Calculated properties

HSE06 at r²SCAN's lattice predicts that a pair made of La-site Hf and O-site N in hexagonal La2O3 [P-3m1, no. 164] (charge 0, at a 4-fold site of O, C3v symmetry, local vibrational mode: the highest of 3, mainly a stretch of Hf-N) (remark: its lab check passed, but had no case like this) has a vibrational frequency in the harmonic approximation of 771 cm^-1.
r²SCAN on r²SCAN+rVV10 geometries predicts that the reaction Zr-O + H2 → Zr-H + H-O of one molecule with one Zr-O bond in amorphous Zr2Al2O7 (mean over 3 typical bonds) (remark: the same calculation in r2SCAN+rVV10 missed its lab check on reaction energies; a learned potential made the glass; the search is unsure in glasses with a metal; at some sites the attacked bond doesn't fully break) has an overall reaction energy from the free gas molecule and guest-free glass to the product (negative if downhill) of 1.93 eV.
harmonic transition-state theory on r²SCAN+rVV10//rev-vdW-DF2 gives the reaction TiI4* + SiI3* → TiI3* + SiI4* on Si/Ti-terminated Ti5Si3(0001) (remark: the same calculation in rev-vdW-DF2 missed its lab check on barriers; run without spin, with rev-vdW-DF2's change with spin added; the program warned about an electronic state; the barrier may be far too high, as the path may not begin at the reactant's lowest pose) a log10(k_f/s⁻¹) at 200 °C, per site at unit coverages of -26.2, a log10(k_f/s⁻¹) at 300 °C, per site at unit coverages of -19.4, a log10(k_f/s⁻¹) at 400 °C, per site at unit coverages of -14.6 and a log10 of the backward rate constant in site⁻¹ s⁻¹ at 300 °C and unit coverages of -7.0.
RPBE//rev-vdW-DF2 predicts that the reaction HCOOH* → HCO* + OH* on Ru(0001) precovered with 1.3 hfac per nm² (1.59 nm² cell, hfac: hexafluoroacetylacetonate) (remark: an adsorbed state may be short-lived) has an activation energy from the adsorbed reactant of 0.70 eV.